amorphous In-Ga-Zn oxide (In:Ga:Zn = 5:1:3), In atom (bonded to 6 O; 3.90 Å from the defect) at interstitial H (charge -1; as H on metal; nearest metals Zn at 1.7 Å, Zn at 1.8 Å, Zn at 1.9 Å, In at 3.3 Å and In at 3.3 Å)
functional: r2SCAN
remark: not checked against measurements; a learned potential made the glass; usually not the lowest form at this charge; without the cell's charged background, about 0.2 eV higher per unit of positive charge; with the core hole its sign may differ
initial-state In 1s binding-energy shift (relative to its element's mean in the defect-free film): -0.03 eV
initial-state In 1s binding-energy shift (relative to the same atom without the defect): -0.18 eV

a-InGaZnO4, In atom (with a share of the trapped electrons; neighbours O at 2.08, 2.10 and 2.36 Å; nearest metal Zn at 2.93 Å; 3.27 Å from the defect) at an O vacancy holding one H (charge -1; as H on metal; the missing O was bonded to 2 In, 1 Ga and 1 Zn; nearest metals Zn at 1.6 Å, Ga at 2.2 Å, In at 2.4 Å, Ga at 3.1 Å and In at 3.3 Å)
functional: r2SCAN
remark: not checked against measurements; a learned potential made the glass; metals trap two of the electrons, and in HSE06 such forms are almost never as stable as charge +1; without the cell's charged background, about 0.2 eV higher per unit of positive charge; with the core hole its sign may differ
initial-state In 1s binding-energy shift (relative to its element's mean in the defect-free film): 0.41 eV
initial-state In 1s binding-energy shift (relative to the same atom without the defect): 0.81 eV

a-InGaZnO (In:Ga:Zn = 4:1:1), In atom (bonded to 5 O; 3.20 Å from the defect) at interstitial H (charge -1; as H on metal; nearest metals Zn at 1.6 Å, In at 1.8 Å, In at 3.0 Å, Ga at 3.2 Å and In at 3.2 Å)
functional: r2SCAN
remark: not checked against measurements; a learned potential made the glass; usually not the lowest form at this charge; without the cell's charged background, about 0.2 eV higher per unit of positive charge; with the core hole its sign may differ
initial-state In 1s binding-energy shift (relative to its element's mean in the defect-free film): -0.20 eV
initial-state In 1s binding-energy shift (relative to the same atom without the defect): -0.08 eV

a-InGaZnO (In:Ga:Zn = 3:1:1), In atom (bonded to 5 O; to 6 O without the defect; 2.56 Å from the defect) at an O vacancy (charge +2; the missing O was bonded to 4 In; nearest metals In at 2.3 Å, In at 2.4 Å, In at 2.5 Å, In at 2.6 Å and In at 3.6 Å)
functional: r2SCAN
remark: not checked against measurements; a learned potential made the glass; without the cell's charged background, about 0.2 eV higher per unit of positive charge; with the core hole its sign may differ
initial-state In 1s binding-energy shift (relative to its element's mean in the defect-free film): 0.70 eV
initial-state In 1s binding-energy shift (relative to the same atom without the defect): 0.24 eV

a-InGaZnO (In:Ga:Zn = 4:2:3), In atom (bonded to 5 O and 1 H; to 6 O without the defect; 2.27 Å from the defect) at an O vacancy holding one H (charge -1; as H on metal; the missing O was bonded to 3 In and 1 Zn; nearest metals In at 2.2 Å, In at 2.2 Å, Zn at 2.3 Å, In at 2.3 Å and Ga at 3.2 Å)
functional: r2SCAN
remark: not checked against measurements; a learned potential made the glass; it may ionize in a larger cell; metals trap two of the electrons, and in HSE06 such forms are almost never as stable as charge +1; without the cell's charged background, about 0.2 eV higher per unit of positive charge; with the core hole its sign may differ
initial-state In 1s binding-energy shift (relative to its element's mean in the defect-free film): -0.03 eV
initial-state In 1s binding-energy shift (relative to the same atom without the defect): 0.28 eV

amorphous InZnO_x (In/Zn = 2/1), In atom (bonded to 5 O; 2.73 Å from the defect) at interstitial H (charge -1; as a hydroxyl; nearest metals In at 2.6 Å, Zn at 2.7 Å, In at 2.7 Å, In at 2.7 Å and Zn at 2.8 Å)
functional: r2SCAN
remark: not checked against measurements; a learned potential made the glass; it may ionize in a larger cell; metals trap two of the electrons, and in HSE06 such forms are almost never as stable as charge +1; without the cell's charged background, about 0.2 eV higher per unit of positive charge; with the core hole its sign may differ
initial-state In 1s binding-energy shift (relative to its element's mean in the defect-free film): -0.21 eV
initial-state In 1s binding-energy shift (relative to the same atom without the defect): 0.03 eV

a-In2O3, In atom (bonded to 6 O; 2.60 Å from the defect) at interstitial H (charge +1; as a hydroxyl; nearest metals In at 2.5 Å, In at 2.5 Å, In at 2.6 Å, In at 2.7 Å and In at 2.8 Å)
functional: r2SCAN
remark: not checked against measurements; a learned potential made the glass; without the cell's charged background, about 0.2 eV higher per unit of positive charge; with the core hole its sign may differ
initial-state In 1s binding-energy shift (relative to its element's mean in the defect-free film): 0.22 eV
initial-state In 1s binding-energy shift (relative to the same atom without the defect): 0.20 eV

a-InGaZnO (In:Ga:Zn = 5:1:6), In atom (bonded to 6 O; 2.70 Å from the defect) at an O vacancy holding two H (charge +2; as one H on metal and a hydroxyl; the missing O was bonded to 1 In, 1 Ga and 1 Zn; nearest metals Zn at 1.7 Å, Ga at 2.0 Å, In at 2.8 Å, Zn at 3.3 Å and Zn at 3.3 Å)
functional: r2SCAN
remark: not checked against measurements; a learned potential made the glass; without the cell's charged background, about 0.2 eV higher per unit of positive charge; with the core hole its sign may differ
initial-state In 1s binding-energy shift (relative to its element's mean in the defect-free film): -0.35 eV
initial-state In 1s binding-energy shift (relative to the same atom without the defect): 0.00 eV